Simulation summary

HSE06 hybrid DFT predicts that CuHg₂BSe₂S₂ [C2] (1/1 superlattice) has an E_onset (α = 10 μm⁻¹) of 2.028 eV, a spectral reflectance at 589 nm of 30.71 %, a n(589 nm) of 3.404, an extinction coefficient at 589 nm of 0.507, a n(193 nm) of 2.269 and an extinction coefficient at 193 nm of 1.598.